Computed values

[optB88-vdW//rev-vdW-DF2] surface reaction cyclo[CCHCH(O)CH2CH2CH](ads) → cyclo[CCCH2CH2CH(O)CH](ads) + H(ads) on Ru(0001) (remark: not checked against measurements): energy of reaction with all species adsorbed separately = -0.05 eV